Computed values

Q: What does HSE06 give for a film with its surfaces parallel to the (100) planes of Sc$_5$GeS$_5$ (around 11 Å in thickness, indices relative to the ordered structure's axes)?
A: The calculated band gap is 0.0 eV.

Q: What does PBEsol give for titanium replacing bismuth (Ti$_{Bi}$) in barium copper bismuth telluride BaCuBiTe$_3$ (P$\bar{1}$) (sublattice concentration 1/6)?
A: The substitutional energy is -0.9 eV.

Task: estimate the r2SCAN+D4 result for Ag2In (Pnma).
Answer: formation energy from the elements 0.0 eV/atom

Q: What does PBEsol give for silicon replacing gallium (Si$_{Ga}$) (site 5 of 8) in Ga$_8$P$_2$As$_5$Sb (Pm) (sublattice concentration 1/16) (remark: doubtful)?
A: The substitutional energy is 1.1 eV.

Q: What does PET-OMat-S (machine-learned potential) give for the (100) surface plane of Zr$_2$TiGa$_2$ intermetallic (P4/mbm) (7.0 Å thick film)?
A: The E$_{surf}$ is 2.0 J m-2.

Q: What does LDA give for BeSiSb$_2$ (I$\bar{4}$2d) (remark: doubtful: it includes the strain energy of another functional's geometry)?
A: The formation energy from the elements is 0.1 eV/atom.

Task: estimate the SCAN+rVV10 result for a (010)-oriented CsAsH$_2$ surface (Cm) (8.9 Å thick film).
Answer: ionization potential 3.4 eV

Q: What does r2SCAN give for the neutral copper vacancy (V$_{Cu}$) in platinum copper boride Pt$_9$Cu$_3$B$_5$ (P$\bar{6}$2m) (34-atom simulation cell)?
A: The density of states within about 0.4 eV of the Fermi energy is 0.243 states/eV per atom.

Task: estimate the PBEsol result for a film with its surfaces parallel to the (110) planes of Hf$_2$Au$_3$ intermetallic (around 7 angstroms thick, outermost gold swapped out for copper).
Answer: magnetization M 0.1 μB per atom

Task: estimate the PET-OMAD-S (machine-learned potential) result for Cu2AuMg (I4/mmm).
Answer: elastic stiffness coefficient c$_{44}$ 70.61 GPa and ν$_{VRH}$ 0.323

Q: What does r2SCAN+rVV10 give for a neutral strontium-on-indium antisite (Sr$_{In}$) (14-fold site) in SrIn$_5$ intermetallic (P6/mmm) (36-atom simulation cell) (remark: doubtful)?
A: The density of states within about 0.4 eV of the Fermi energy is 0.508 states/eV per atom.

Q: What does LDA give for the manganese iron germanide MnFe$_2$Ge$_3$ (Cmmm)?
A: The density of states within about 0.4 eV of the Fermi energy is 0.737 states/eV per atom, the spin polarization around the Fermi energy is -31.71 % and the max. atomic spin moment m$_s$ is 2.315 μB.

Q: What does PBEsol give for ZrGeSi2O8 (Pm)?
A: The mean atomic volume is 9 A^3/atom.

Q: What does HSEsol give for the (0001) surface of TaCo3 (P63/mmc) (8.2 Å film)?
A: The magnetization M is 0.6 μB per atom.

Q: What does BEEF-vdW give for tin replacing gold (Sn$_{Au}$) in L10 AuCu (P4/mmm) (sublattice concentration 1/16) (remark: doubtful: it includes the strain energy of another functional's geometry)?
A: The substitutional energy is 0.2 eV.

Task: estimate the HSE12s result for a film with its surfaces parallel to the (101) planes of EuAgSeF (around 11 angstroms thick, outermost selenium swapped out for sulfur).
Answer: magnetization M 1.8 μB per atom

Q: What does PBEsol give for Ga substituting for Sn in SnGe2As4 (P-42m) (1 in 4)?
A: The substitutional energy is 0.1 eV.

Task: estimate the HSE06 result for the neutral ruthenium vacancy (V$_{Ru}$) in Ta$_3$WRu$_2$ intermetallic (P4/mmm) (24-atom simulation cell).
Answer: density of states within about 0.4 eV of the Fermi energy 0.380 states/eV per atom

Q: What does vdW-DF give for an isolated sheet of thallium zirconium selenide Tl$_4$ZrSe$_4$ (C2/m) (1-layer)?
A: The CBM depth below vacuum is 3.2 eV.

Q: What does r2SCAN give for the (001) surface plane of TiTa$_2$W$_4$ intermetallic (C2/m) (21.3 Å thick film)?
A: The density of states within about 0.2 eV of the Fermi energy is 0.734 states/eV per atom.

Q: What does PBEsol give for the copper palladium oxide CuPd$_4$O$_8$ (R3m)?
A: The bulk modulus B$_0$ is 125 GPa.

Q: What does r2SCAN+rVV10 give for nitrogen replacing oxygen (N$_{O}$) (site 3 of 6) in CuI$_2$O$_6$ (P2$_1$) (sublattice concentration 1/24)?
A: The total spin magnetic moment of the cell is 5 μB and the max. atomic spin moment m$_s$ is 0.791 μB.

Task: estimate the r2SCAN+SOC result for the (110) surface of Zr3Au (P4/mmm) (6.8 Å film).
Answer: density of states within about 0.2 eV of the Fermi energy 1.260 states/eV per atom

Task: estimate the PBEsol result for the beryllium cadmium selenide BeCdSe$_2$ (Pna2$_1$).
Answer: bulk modulus B$_0$ 64 GPa

Task: estimate the HSE06 result for the (110) surface plane of Ti$_2$MoNi intermetallic (P4/mmm) (8.7 Å thick film).
Answer: calculated band gap 0.0 eV

Task: estimate the PBEsol result for a neutral Fe vacancy in HfFe4Al (F-43m) (24-atom cell, from the pure elements).
Answer: defect formation energy 2.3 eV

Task: estimate the HSE06 result for Mg$_3$Y$_3$PdCuAl (P3).
Answer: density of states within about 0.4 eV of the Fermi energy 0.602 states/eV per atom

Task: estimate the PBEsol result for the lanthanum gallium antimonide La$_4$GaSb (C2/c).
Answer: bulk modulus B$_0$ 46 GPa

Q: What does HSE06 give for KPbF$_2$Br (Cmcm)?
A: The lattice parameter along the a axis is 6.061 Å, the lattice parameter b is 13.27 Å, the c lattice constant is 5.816 Å, the ρ is 5.171 g cm⁻³, the mean NN distance is 2.632 Å and the shortest nearest-neighbor distance is 2.360 Å.

Q: What does r2SCAN give for lutetium replacing scandium (Lu$_{Sc}$) in scandium zirconium tin carbide ScZrSnC (P$\bar{3}$m1) (sublattice concentration 1/8)?
A: The substitutional energy is 0.2 eV.

Q: What does r2SCAN give for carbon replacing sulfur (C$_{S}$) (site 1 of 3) in GeS$_2$ (germanium disulfide) (Fdd2) (sublattice concentration 1/24)?
A: The calculated largest energy gap near the Fermi level is 1.960 eV and the calculated highest occupied to lowest unoccupied eigenvalue gap is 1.960 eV.
When undoped GeS2 (phase not stated) is measured, the band gap is 3.4 eV.

Q: What does PBEsol give for the (010) surface plane of magnesium silver indium sulfide Mg$_2$AgInS$_4$ (Cm) (4.1 Å thick film)?
A: The E$_{surf}$ is 0.4 J m-2.